DFT results

TaN deposited on GaAs (100) / DFT (r2SCAN) / γ_int: 0.94 J m⁻²
TaN deposited on O-terminated diamond (111) / DFT (r2SCAN) / γ_int: -6.09 J m⁻²